Relaxed structures from a DFT study of interstitial H near the interface of orthorhombic HfO2(100) on amorphous Al2O3

They can include metastable forms and reference structures, such as a clean host or a free molecule. Learned potentials proposed many of the starting structures, and made any amorphous part.

A periodic cell (Al54HHf50O181, charge +1), relaxed in r2SCAN:
286
Lattice="11.2608 0 0 0.0512 11.2991 0 0 0 24.4026" pbc="T T T"
O 7.089 3.949 0.025
O 6.182 1.582 0.089
O 3.611 8.157 0.104
O 7.445 8.717 0.141
O 4.498 10.737 0.091
O 1.389 3.414 0.164
O 4.67 4.469 0.23
O 8.58 6.119 0.159
O 10.046 10.067 0.363
O 8.968 2.188 0.509
O 11.085 6.472 0.532
O 1.822 10.962 0.535
Hf 6.415 11.04 0.923
Hf 4.127 6.371 1.043
Hf 1.902 1.668 1.121
Hf 8.822 4.25 1.129
Hf 11.056 8.349 1.208
Hf 5.521 3.025 1.448
Hf 1.063 5.074 1.406
Hf 9.843 0.63 1.538
Hf 7.513 7.204 1.499
Hf 3.251 9.697 1.452
O 3.765 1.799 1.821
O 8.154 10.9 1.975
O 10.592 4.033 2.075
O 1.544 8.543 2.06
O 5.9 6.15 2.224
O 9.425 7.905 2.403
O 0.433 1.147 2.487
O 7.299 3.401 2.543
O 2.802 5.624 2.512
O 5.098 10.166 2.454
O 6.052 1.198 2.679
O 3.864 7.957 2.713
O 1.628 3.381 2.762
O 8.337 5.649 2.782
O 10.572 10.211 2.817
O 0.398 6.346 3.137
O 7.097 8.499 3.138
O 2.662 10.869 3.14
O 9.377 1.743 3.233
O 4.882 3.916 3.228
Hf 4.342 0.633 3.695
Hf 8.795 9.627 3.678
Hf 11.105 2.892 3.756
Hf 6.577 5.105 3.838
Hf 2.118 7.393 3.76
Hf 7.527 1.828 4.056
Hf 3.063 4.064 4.089
Hf 9.844 6.342 4.06
Hf 5.315 8.612 4.072
Hf 0.812 10.861 4.072
O 3.162 1.997 4.619
O 0.951 8.815 4.641
O 7.681 11.047 4.623
O 9.949 4.308 4.664
O 5.424 6.56 4.698
O 0.149 1.293 5.115
O 2.403 5.806 5.112
O 9.177 8.081 5.078
O 4.672 10.354 5.096
O 6.905 3.528 5.175
O 5.772 1.29 5.344
O 3.538 8.079 5.347
O 1.294 3.538 5.377
O 8.048 5.818 5.378
O 10.311 10.339 5.375
O 8.784 2.02 5.832
O 11.053 6.542 5.827
O 6.571 8.806 5.845
O 2.056 11.048 5.838
O 4.306 4.264 5.851
Hf 10.959 8.599 6.346
Hf 1.946 1.792 6.375
Hf 8.7 4.068 6.39
Hf 4.198 6.317 6.368
Hf 6.484 10.853 6.357
Hf 9.961 0.629 6.678
Hf 5.472 2.849 6.726
Hf 0.945 5.113 6.702
Hf 7.725 7.387 6.718
Hf 3.221 9.652 6.685
O 3.764 1.676 7.285
O 10.52 3.935 7.29
O 6.034 6.25 7.274
O 1.512 8.508 7.269
O 8.299 10.764 7.283
O 0.479 1.116 7.723
O 2.716 5.626 7.696
O 5.022 10.135 7.748
O 7.244 3.384 7.759
O 9.494 7.942 7.764
O 3.845 7.89 7.943
O 10.674 10.164 7.949
O 6.126 1.107 8.006
O 1.607 3.364 8.021
O 8.404 5.646 7.986
O 9.379 1.704 8.489
O 4.891 3.943 8.483
O 0.359 6.228 8.462
O 2.703 10.715 8.494
O 7.152 8.498 8.553
Hf 4.37 0.557 9.014
Hf 11.07 2.836 9.019
Hf 6.589 5.111 9.005
Hf 2.068 7.331 8.972
Hf 8.924 9.717 8.985
Hf 3.08 3.992 9.337
Hf 5.236 8.523 9.278
Hf 0.85 10.776 9.282
Hf 7.572 1.799 9.396
Hf 9.822 6.356 9.354
O 5.326 6.487 9.807
O 3.182 1.939 9.903
O 0.906 8.745 9.895
O 10.008 4.31 9.974
O 7.679 11.045 9.962
O 2.414 5.711 10.224
O 0.189 1.188 10.293
O 6.959 3.534 10.348
H 7.292 8.686 10.258
O 9.2 8.1 10.424
O 4.757 10.261 10.448
O 8.017 5.813 10.554
O 3.493 8.028 10.603
O 10.28 10.382 10.57
O 5.704 1.31 10.692
O 1.302 3.454 10.693
O 6.718 8.758 11.043
O 8.825 1.982 11.155
O 4.33 4.225 11.205
O 11.027 6.572 11.19
O 2.11 10.875 11.161
Hf 1.879 1.555 11.494
Hf 8.603 4.079 11.628
Hf 4.094 6.257 11.59
Hf 11.005 8.702 11.624
Hf 6.483 10.857 11.702
Hf 0.802 5.021 11.883
Hf 9.98 0.596 12.149
Hf 7.913 7.261 12.051
Hf 3.388 9.502 12.075
Hf 5.329 2.751 12.183
O 5.908 6.733 12.347
O 10.411 4.048 12.625
O 3.417 1.941 12.719
O 2.369 5.892 12.7
O 1.494 8.49 12.746
O 8.392 10.607 12.656
O 0.415 1.595 12.915
O 7.095 3.378 12.959
O 8.342 5.62 13.14
O 9.659 8.028 13.126
O 5.218 9.778 13.086
O 11.056 10.291 13.072
O 6.117 0.934 13.187
O 3.819 7.682 13.374
O 7.361 8.2 13.83
O 9.398 1.918 13.889
Al 10.944 2.928 13.933
O 1.373 3.849 13.853
Al 5.611 7.714 13.883
O 2.868 10.396 13.861
Al 2.112 7.123 14.014
Al 2.889 2.865 14.144
O 4.422 3.753 14.096
Al 8.646 9.466 14.057
Al 1.192 9.879 14.163
Al 7.905 2.705 14.357
O 0.329 6.32 14.431
Al 10.174 7.323 14.746
Al 6.374 0.342 14.822
Al 7.677 5.683 14.789
O 5.924 6.032 14.798
Al 4.181 9.915 14.998
Al 4.469 5.112 15.182
O 7.749 10.513 15.228
O 2.767 5.781 15.316
O 1.588 8.388 15.254
O 8.092 4.092 15.446
Al 0.987 4.917 15.379
O 10.009 9.024 15.372
O 6.953 1.822 15.489
O 2.309 2.125 15.531
O 5.231 8.488 15.45
O 10.79 3.813 15.574
O 0.767 10.954 15.59
O 8.91 6.575 15.733
O 5.031 11.296 15.766
Al 1.626 0.921 16.495
O 3.205 9.928 16.505
Al 10.97 9.948 16.561
Al 9.379 3.931 16.683
O 4.425 4.832 16.933
Al 2.203 8.611 16.922
Al 8.164 10.258 16.931
Al 6.076 8.104 16.973
Al 7.295 1.986 17.182
O 1.167 5.222 17.197
O 9.041 2.291 17.313
O 7.812 8.586 17.292
O 6.623 6.416 17.399
O 9.758 10.844 17.42
Al 2.922 5.644 17.457
Al 4.317 10.982 17.468
O 7.229 0.285 17.712
O 0.434 1.373 17.742
Al 8.53 6.861 17.654
O 3.113 7.367 17.726
O 2.785 0.685 17.831
O 0.725 9.164 17.782
O 6.41 3.189 17.95
Al 5.907 4.832 17.904
O 5.321 9.399 17.878
O 8.986 5.059 17.983
O 10.293 7.161 18.223
Al 10.04 1.145 18.283
Al 0.22 5.86 18.568
O 5.022 0.256 19.02
Al 1.629 1.125 19.146
O 3.108 5.359 19.277
Al 0.042 8.34 19.275
Al 6.878 0.119 19.434
O 1.225 7.015 19.449
Al 4.99 9.252 19.575
O 1.672 2.879 19.708
O 5.813 4.951 19.662
O 7.954 6.803 19.698
Al 3.062 7.252 19.73
O 10.172 2.165 19.786
O 10.824 4.779 19.789
O 4.981 7.504 19.836
O 3.207 9.21 19.807
O 8.796 0.224 19.902
O 0.521 11.168 19.939
Al 9.011 5.146 19.952
O 9.777 8.894 20.117
Al 3.054 3.896 20.215
O 4.434 2.832 20.28
O 8.077 3.72 20.305
Al 6.276 6.467 20.322
O 6.448 9.982 20.33
Al 4.41 1.089 20.433
O 6.797 1.622 20.355
Al 0.102 3.244 20.412
Al 6.242 3.376 20.422
O 2.727 0.59 20.505
Al 8.578 2.011 20.62
Al 10.222 10.57 20.64
Al 2.045 10.236 20.725
O 0.811 8.94 20.956
Al 8.864 7.693 21.128
O 9.267 5.994 21.569
O 3.024 7.175 21.775
O 4.988 0.314 21.945
O 2.533 4.3 21.915
O 7.713 8.7 22.047
O 0.232 2.781 22.115
O 6.38 6.256 22.059
Al 6.315 10.277 22.079
O 6.171 3.513 22.246
O 8.704 2.072 22.392
O 0.466 6.339 22.427
Al 0.283 8.096 22.391
O 2.761 10.095 22.405
O 10.251 10.575 22.388
O 5.27 8.89 22.526
Al 2.131 5.901 22.621
Al 3.572 8.546 22.781
Al 1.808 2.997 22.902
O 9.835 7.989 22.896
Al 3.643 0.159 23.101
Al 6.546 7.773 23.101
Al 7.225 2.483 23.338
Al 10.017 6.007 23.285
O 2.743 1.621 23.404
Al 10.154 2.484 23.405
Al 6.016 4.97 23.373
Al 8.818 9.58 23.386
O 7.417 10.87 23.363
O 10.003 4.235 23.774
O 0.826 8.924 23.814
Al 0.273 10.669 23.785
O 11.131 1.121 24.213
O 5.886 6.67 24.317
O 2.418 5.835 24.35

A periodic cell (Al54HHf50O181, charge +1), relaxed in r2SCAN:
286
Lattice="11.2608 0 0 0.0512 11.2991 0 0 0 24.4026" pbc="T T T"
O 6.18 1.58 0.098
O 7.084 3.954 0.051
O 3.609 8.156 0.104
O 7.448 8.708 0.129
O 4.496 10.729 0.09
O 1.388 3.41 0.164
O 4.664 4.467 0.232
O 8.581 6.114 0.155
O 10.044 10.061 0.36
O 8.931 2.179 0.476
O 11.083 6.465 0.528
O 1.819 10.96 0.531
Hf 6.409 11.043 0.928
Hf 4.127 6.371 1.044
Hf 1.902 1.666 1.124
Hf 8.825 4.253 1.132
Hf 11.056 8.342 1.203
Hf 1.067 5.072 1.409
Hf 9.839 0.63 1.536
Hf 5.521 3.027 1.454
Hf 7.511 7.205 1.495
Hf 3.248 9.697 1.456
O 3.765 1.798 1.821
O 8.152 10.899 1.967
O 10.597 4.02 2.064
O 1.541 8.546 2.057
O 5.9 6.151 2.22
O 9.427 7.908 2.4
O 0.433 1.148 2.483
O 2.806 5.626 2.514
O 5.095 10.175 2.46
O 7.301 3.405 2.552
O 6.053 1.202 2.68
O 3.862 7.963 2.714
O 1.632 3.384 2.761
O 8.34 5.653 2.774
O 10.565 10.225 2.818
O 0.401 6.346 3.129
O 7.095 8.505 3.127
O 2.662 10.872 3.14
O 9.375 1.75 3.219
O 4.883 3.917 3.232
Hf 4.341 0.641 3.698
Hf 8.791 9.632 3.675
Hf 11.11 2.891 3.754
Hf 6.578 5.114 3.838
Hf 2.119 7.4 3.762
Hf 7.529 1.839 4.056
Hf 3.064 4.075 4.095
Hf 9.847 6.352 4.055
Hf 5.314 8.626 4.075
Hf 0.815 10.86 4.079
O 3.159 2.004 4.617
O 0.944 8.814 4.635
O 7.688 11.061 4.618
O 9.955 4.312 4.654
O 5.426 6.576 4.692
O 0.15 1.294 5.113
O 2.405 5.82 5.116
O 9.179 8.089 5.071
O 4.675 10.37 5.112
O 6.909 3.541 5.179
O 5.772 1.308 5.333
O 1.295 3.546 5.374
O 8.056 5.822 5.358
O 3.539 8.099 5.353
O 10.319 10.341 5.382
O 8.788 2.029 5.829
O 4.304 4.282 5.849
O 11.059 6.551 5.819
O 6.57 8.823 5.827
O 2.065 11.046 5.844
Hf 1.941 1.792 6.369
Hf 8.713 4.083 6.379
Hf 4.208 6.348 6.378
Hf 10.964 8.606 6.352
Hf 6.488 10.873 6.355
Hf 9.946 0.622 6.686
Hf 5.478 2.873 6.716
Hf 0.959 5.13 6.699
Hf 7.73 7.399 6.696
Hf 3.254 9.663 6.718
O 6.048 6.23 7.248
O 3.768 1.696 7.274
O 10.53 3.963 7.287
O 1.526 8.536 7.274
O 8.293 10.758 7.275
O 0.471 1.115 7.719
O 2.732 5.646 7.695
O 9.503 7.933 7.742
O 7.253 3.413 7.763
O 5.053 10.173 7.795
O 6.143 1.148 7.979
O 1.609 3.375 8.01
O 8.421 5.654 7.965
O 3.896 7.921 7.969
O 10.637 10.157 7.968
O 9.383 1.746 8.471
O 4.898 3.963 8.484
O 0.385 6.252 8.453
O 7.161 8.471 8.487
O 2.703 10.741 8.509
Hf 4.379 0.599 8.992
Hf 11.069 2.855 9.006
Hf 6.6 5.15 8.985
Hf 2.111 7.366 8.963
Hf 8.86 9.67 9.006
Hf 3.082 4.014 9.322
Hf 9.844 6.365 9.33
Hf 0.825 10.773 9.264
Hf 7.576 1.886 9.366
Hf 5.36 8.578 9.373
O 5.359 6.533 9.82
O 3.166 1.958 9.879
O 0.913 8.754 9.897
O 7.7 11.12 9.899
O 10.006 4.327 9.971
O 2.424 5.737 10.212
O 0.176 1.193 10.283
O 6.952 3.595 10.367
O 9.23 8.095 10.394
O 8.019 5.859 10.518
O 4.717 10.36 10.533
O 5.722 1.378 10.619
O 3.501 8.065 10.617
O 10.267 10.379 10.571
O 1.294 3.477 10.684
O 6.634 8.873 11.083
O 8.811 2.009 11.155
O 4.302 4.237 11.19
O 11.042 6.58 11.199
O 2.071 10.868 11.183
Hf 1.882 1.574 11.459
Hf 8.605 4.155 11.631
Hf 4.085 6.27 11.562
Hf 10.997 8.706 11.612
Hf 6.569 10.928 11.576
Hf 0.806 5.034 11.893
Hf 7.805 7.379 11.912
Hf 3.361 9.547 12.043
Hf 9.999 0.615 12.12
Hf 5.362 2.787 12.152
O 5.9 6.606 12.373
O 10.409 4.062 12.637
O 8.401 10.631 12.631
O 3.434 1.919 12.673
O 2.386 5.921 12.696
O 1.516 8.503 12.735
O 0.438 1.606 12.897
O 7.111 3.454 12.969
O 6.194 1.023 13.109
O 8.353 5.718 13.089
O 9.562 8.067 13.085
O 11.065 10.287 13.065
O 5.344 9.999 13.325
O 3.885 7.73 13.351
H 6.107 9.341 13.435
O 7.202 8.299 13.746
O 1.388 3.853 13.836
O 9.422 1.88 13.866
Al 10.952 2.921 13.924
O 2.915 10.364 13.87
Al 2.136 7.135 14.006
Al 5.595 7.424 13.988
Al 8.64 9.476 14.021
Al 2.877 2.813 14.107
O 4.415 3.688 14.098
Al 1.209 9.871 14.15
Al 7.897 2.618 14.299
O 0.316 6.328 14.406
Al 6.313 0.3 14.73
Al 7.72 5.556 14.723
Al 10.111 7.288 14.673
O 5.949 5.87 14.844
Al 4.187 9.853 15.055
Al 4.443 5 15.223
O 1.628 8.378 15.244
O 7.718 10.489 15.193
O 2.784 5.771 15.295
O 9.995 8.985 15.336
O 6.939 1.758 15.443
O 8.155 4.001 15.394
Al 0.993 4.923 15.359
O 2.284 2.072 15.486
O 5.206 8.366 15.476
O 10.82 3.792 15.569
O 0.768 10.917 15.583
O 8.854 6.552 15.682
O 5.03 11.262 15.782
Al 1.609 0.896 16.488
O 3.207 9.903 16.542
Al 10.951 9.908 16.534
Al 9.398 3.869 16.673
Al 2.196 8.586 16.932
Al 8.137 10.233 16.898
O 4.389 4.782 16.969
Al 6.061 8.068 17.017
Al 7.291 1.943 17.13
O 1.168 5.223 17.183
O 9.038 2.239 17.298
O 7.8 8.555 17.27
O 6.602 6.386 17.425
O 9.739 10.804 17.389
Al 2.911 5.629 17.493
Al 4.316 10.987 17.477
Al 8.52 6.826 17.618
O 7.218 0.257 17.698
O 0.417 1.341 17.736
O 3.116 7.35 17.737
O 2.779 0.689 17.82
O 0.709 9.139 17.766
O 6.421 3.172 17.869
Al 5.899 4.795 17.911
O 9.001 5.031 17.947
O 5.324 9.391 17.889
O 10.274 7.149 18.202
Al 10.022 1.095 18.288
Al 0.198 5.849 18.547
O 5.019 0.266 19.017
Al 1.619 1.114 19.137
O 3.099 5.351 19.302
Al 11.286 8.325 19.262
Al 6.87 0.114 19.419
O 1.209 7.001 19.433
Al 4.991 9.229 19.585
O 1.673 2.871 19.7
O 5.809 4.91 19.668
O 7.951 6.773 19.693
Al 3.05 7.242 19.745
O 10.175 2.158 19.772
O 10.819 4.77 19.779
O 4.982 7.481 19.835
O 3.207 9.194 19.814
O 8.81 0.216 19.868
Al 9.009 5.136 19.946
O 0.514 11.151 19.929
O 9.768 8.879 20.111
Al 3.053 3.882 20.229
O 6.805 1.613 20.348
O 4.434 2.82 20.31
O 8.073 3.712 20.299
Al 6.273 6.435 20.317
O 6.442 9.983 20.328
Al 4.399 1.076 20.436
Al 0.1 3.236 20.402
O 2.717 0.576 20.495
Al 6.245 3.358 20.473
Al 8.583 2.005 20.606
Al 10.219 10.553 20.635
Al 2.038 10.224 20.721
O 0.804 8.926 20.946
Al 8.858 7.677 21.124
O 9.267 5.982 21.567
O 3.016 7.171 21.774
O 4.978 0.304 21.944
O 2.532 4.294 21.922
O 7.707 8.688 22.038
O 0.235 2.777 22.107
O 6.373 6.237 22.057
Al 6.308 10.274 22.078
O 6.199 3.491 22.279
O 8.718 2.06 22.375
O 0.463 6.332 22.425
Al 0.277 8.088 22.386
O 2.753 10.089 22.402
O 10.247 10.566 22.382
O 5.264 8.881 22.516
Al 2.127 5.895 22.625
Al 3.566 8.543 22.783
Al 1.805 2.991 22.904
O 9.83 7.982 22.89
Al 3.636 0.151 23.104
Al 6.541 7.763 23.092
Al 10.015 5.999 23.282
O 2.739 1.615 23.402
Al 7.276 2.469 23.386
Al 10.158 2.479 23.392
Al 6.017 4.959 23.384
Al 8.812 9.571 23.384
O 7.413 10.865 23.36
O 9.997 4.226 23.77
O 0.822 8.918 23.807
Al 0.269 10.664 23.784
O 11.121 1.12 24.212
O 5.885 6.667 24.314
O 2.416 5.835 24.352

A periodic cell (Al54HHf50O181, charge +1), relaxed in r2SCAN:
286
Lattice="11.2608 0 0 0.0512 11.2991 0 0 0 24.4026" pbc="T T T"
O 7.091 3.951 0.029
O 6.182 1.585 0.09
O 3.612 8.158 0.105
O 7.451 8.713 0.136
O 4.501 10.736 0.093
O 1.389 3.414 0.164
O 4.671 4.47 0.233
O 8.584 6.116 0.155
O 10.05 10.064 0.365
O 8.969 2.186 0.507
O 11.088 6.469 0.53
O 1.827 10.962 0.533
Hf 6.417 11.045 0.928
Hf 4.13 6.372 1.046
Hf 1.905 1.669 1.122
Hf 8.829 4.248 1.129
Hf 11.061 8.346 1.209
Hf 1.067 5.073 1.409
Hf 9.848 0.628 1.541
Hf 5.524 3.027 1.451
Hf 7.518 7.201 1.497
Hf 3.254 9.697 1.455
O 3.769 1.798 1.822
O 8.158 10.899 1.973
O 10.599 4.031 2.076
O 1.548 8.544 2.062
O 5.907 6.144 2.22
O 9.431 7.903 2.401
O 0.439 1.143 2.486
O 7.305 3.399 2.543
O 2.809 5.621 2.513
O 5.102 10.168 2.457
O 6.057 1.198 2.68
O 3.869 7.956 2.712
O 1.635 3.378 2.764
O 8.345 5.647 2.778
O 10.573 10.212 2.824
O 0.407 6.345 3.134
O 7.101 8.501 3.127
O 2.668 10.867 3.143
O 9.383 1.744 3.231
O 4.888 3.912 3.232
Hf 4.347 0.632 3.697
Hf 8.798 9.622 3.677
Hf 11.115 2.884 3.758
Hf 6.585 5.102 3.837
Hf 2.125 7.393 3.763
Hf 7.536 1.826 4.057
Hf 3.07 4.063 4.094
Hf 9.855 6.335 4.058
Hf 5.321 8.613 4.072
Hf 0.82 10.853 4.08
O 3.169 1.994 4.624
O 0.954 8.808 4.644
O 7.696 11.051 4.623
O 9.966 4.303 4.668
O 5.435 6.563 4.694
O 0.156 1.285 5.117
O 2.412 5.806 5.113
O 9.188 8.074 5.073
O 4.679 10.355 5.103
O 6.915 3.524 5.173
O 5.779 1.29 5.344
O 1.304 3.532 5.381
O 8.061 5.804 5.364
O 3.546 8.082 5.35
O 10.322 10.331 5.389
O 8.794 2.014 5.835
O 11.068 6.539 5.825
O 6.585 8.81 5.82
O 2.071 11.039 5.843
O 4.316 4.266 5.851
Hf 1.952 1.78 6.374
Hf 8.709 4.063 6.39
Hf 4.213 6.326 6.372
Hf 10.969 8.596 6.358
Hf 6.493 10.854 6.356
Hf 9.952 0.611 6.693
Hf 5.482 2.85 6.726
Hf 0.961 5.114 6.7
Hf 7.742 7.385 6.693
Hf 3.253 9.651 6.705
O 3.769 1.684 7.296
O 10.529 3.948 7.303
O 6.051 6.231 7.259
O 1.532 8.518 7.276
O 8.294 10.76 7.294
O 0.475 1.104 7.722
O 2.734 5.627 7.69
O 9.513 7.915 7.748
O 7.249 3.386 7.757
O 5.05 10.146 7.766
O 6.134 1.117 8.006
O 1.614 3.354 8.021
O 8.423 5.633 7.973
O 3.894 7.899 7.958
O 10.642 10.145 7.979
O 9.38 1.721 8.491
O 4.901 3.946 8.489
O 0.397 6.234 8.462
O 7.177 8.469 8.466
O 2.708 10.728 8.498
Hf 4.383 0.554 9.017
Hf 11.073 2.834 9.017
Hf 6.598 5.133 8.993
Hf 2.12 7.347 8.958
Hf 8.857 9.674 9.02
Hf 3.091 3.969 9.324
Hf 9.853 6.353 9.322
Hf 5.364 8.528 9.316
Hf 0.839 10.771 9.267
Hf 7.572 1.814 9.398
O 5.338 6.488 9.827
O 3.193 1.936 9.919
O 0.944 8.747 9.895
O 10.045 4.323 10.01
O 7.678 11.059 9.963
O 2.443 5.704 10.207
O 0.196 1.184 10.286
O 6.968 3.56 10.339
O 9.287 8.102 10.399
O 8.036 5.86 10.531
O 4.748 10.264 10.471
O 3.498 8.011 10.63
O 10.285 10.384 10.585
O 5.719 1.306 10.683
O 1.303 3.45 10.692
O 6.701 8.742 11.039
O 8.832 1.998 11.157
O 4.327 4.213 11.224
O 11.029 6.574 11.198
O 2.105 10.865 11.174
Hf 1.878 1.546 11.493
Hf 8.571 4.114 11.616
Hf 3.962 6.207 11.59
Hf 11.06 8.721 11.614
H 5.923 7.68 11.651
Hf 6.496 10.784 11.679
Hf 0.717 4.978 11.883
Hf 8.045 7.373 11.973
Hf 9.979 0.596 12.136
Hf 3.374 9.492 12.078
Hf 5.32 2.705 12.184
O 5.887 6.868 12.277
O 3.404 1.936 12.736
O 10.352 4.051 12.676
O 2.277 5.885 12.689
O 8.402 10.589 12.652
O 1.516 8.491 12.757
O 0.403 1.609 12.903
O 7.086 3.359 12.948
O 8.286 5.673 13.074
O 9.706 8.048 13.123
O 5.204 9.699 13.144
O 11.078 10.303 13.075
O 6.08 0.879 13.17
O 3.813 7.6 13.384
O 7.391 8.2 13.807
O 9.394 1.892 13.913
O 1.345 3.845 13.858
Al 5.612 7.79 13.902
O 2.872 10.398 13.869
Al 10.926 2.912 13.954
Al 2.091 7.112 14.03
Al 2.875 2.881 14.147
O 4.402 3.776 14.087
Al 8.651 9.483 14.071
Al 1.197 9.894 14.175
Al 7.911 2.714 14.349
O 0.316 6.325 14.46
Al 7.671 5.724 14.739
O 5.911 6.059 14.707
Al 6.366 0.346 14.816
Al 10.181 7.345 14.762
Al 4.181 9.929 15.011
Al 4.462 5.145 15.158
O 7.74 10.52 15.233
O 2.748 5.78 15.309
O 1.578 8.398 15.26
O 8.087 4.126 15.406
Al 0.972 4.91 15.389
O 10.004 9.044 15.38
O 6.943 1.833 15.47
O 2.304 2.148 15.542
O 5.227 8.496 15.482
O 10.778 3.808 15.588
O 0.769 10.97 15.599
O 8.899 6.593 15.716
O 4.979 0.007 15.778
Al 1.624 0.94 16.502
O 3.202 9.936 16.514
Al 10.969 9.969 16.57
Al 9.351 3.949 16.67
O 4.431 4.867 16.911
Al 2.196 8.621 16.928
Al 8.159 10.269 16.936
Al 6.072 8.117 16.999
Al 7.278 1.988 17.168
O 1.166 5.219 17.202
O 9.022 2.305 17.297
O 7.81 8.597 17.302
O 6.62 6.425 17.377
O 9.751 10.862 17.422
Al 2.92 5.649 17.453
Al 4.312 10.993 17.479
Al 8.525 6.868 17.646
O 7.222 0.295 17.713
O 0.429 1.385 17.746
O 3.104 7.372 17.725
O 2.778 0.694 17.837
O 0.719 9.174 17.787
O 6.396 3.199 17.921
Al 5.906 4.843 17.893
O 5.316 9.414 17.895
O 8.965 5.069 17.975
O 10.29 7.162 18.216
Al 10.03 1.17 18.269
Al 0.217 5.862 18.566
O 5.018 0.278 19.022
Al 1.622 1.129 19.154
O 3.108 5.361 19.272
Al 0.037 8.342 19.277
Al 6.868 0.13 19.436
O 1.22 7.015 19.449
Al 4.984 9.254 19.589
O 1.664 2.884 19.71
O 5.815 4.956 19.652
O 7.947 6.809 19.694
Al 3.056 7.253 19.731
O 10.16 2.17 19.781
O 10.812 4.779 19.78
O 4.978 7.504 19.832
O 3.202 9.212 19.811
O 8.78 0.228 19.913
Al 9.002 5.152 19.947
O 0.517 11.173 19.946
O 9.773 8.899 20.114
Al 3.046 3.902 20.216
O 4.428 2.843 20.288
O 8.069 3.725 20.303
Al 6.272 6.469 20.324
O 6.438 9.993 20.334
Al 4.407 1.099 20.441
O 6.786 1.634 20.355
Al 0.092 3.247 20.411
Al 6.235 3.386 20.432
O 2.724 0.594 20.509
Al 8.568 2.015 20.62
Al 10.213 10.577 20.64
Al 2.039 10.24 20.729
O 0.809 8.939 20.955
Al 8.862 7.697 21.127
O 9.264 5.998 21.564
O 3.022 7.176 21.774
O 4.985 0.32 21.95
O 2.526 4.303 21.915
O 7.71 8.704 22.043
O 0.227 2.779 22.111
O 6.378 6.257 22.059
Al 6.312 10.282 22.084
O 6.17 3.518 22.252
O 8.701 2.075 22.391
O 0.464 6.339 22.425
Al 0.281 8.096 22.39
O 2.76 10.096 22.406
O 10.249 10.575 22.388
O 5.267 8.891 22.523
Al 2.129 5.903 22.624
Al 3.569 8.547 22.783
Al 1.803 2.996 22.901
O 9.833 7.99 22.892
Al 3.641 0.16 23.107
Al 6.546 7.776 23.1
Al 7.226 2.487 23.343
Al 10.016 6.005 23.282
O 2.742 1.624 23.404
Al 10.152 2.481 23.405
Al 6.016 4.974 23.379
Al 8.818 9.58 23.388
O 7.417 10.871 23.367
O 10.003 4.233 23.771
O 0.827 8.922 23.812
Al 0.275 10.667 23.785
O 11.132 1.12 24.212
O 5.887 6.673 24.316
O 2.42 5.837 24.352
